formula	symmetry	case	observed	method	result
rock-salt PbSe	Fm-3m	+1% biaxial strain in the (110) plane, other dimensions held	unstrained PbSe (halite, Fm-3m): band gap = 0.26 eV (298 K)	LDA+SOC	computed electronic band gap 0.00 eV
Li₂CaMgCl₆	R3, #146	-	-	PET-MAD-S 1.6+D3(BJ) (machine-learned potential)	C44 19.91 GPa; ν_VRH 0.281; longitudinal acoustic velocity (polycrystalline average) 5.093 km s⁻¹; transverse wave speed cT in a polycrystalline solid 2.810 km s⁻¹; elastic Debye temperature θD 337.2 K
ordered Mg₀.₂₅Zn₀.₇₅Se₀.₂₅Te₀.₅S₀.₂₅	Pm, #6	-	-	DFT (LDA)	average volume per atom 24.3 A^3/atom
MgZn3O4	P3m1	-	-	DFT-r2SCAN	unit-cell parameter a 3.251 Å; unit-cell edge length c 10.37 Å; D_calc 4.978 g cm⁻³; average nearest-neighbor distance ⟨dNN⟩ 1.973 Å; shortest bond length from Mg to its first coordination sphere 1.962 Å; longest center-to-vertex distance in the Mg coordination polyhedron 1.977 Å